Simulation summary

compound  space group  system  method  remark  result
Li2MgZnAs2  P-4m2  -  DFT-LDA  -  ΔHf -0.63 eV atom⁻¹
α-AuTi  -  ε_[001] = +1.6%, uniaxial  HSE  without LO-TO splitting  highest optical phonon frequency at Γ 308 cm-1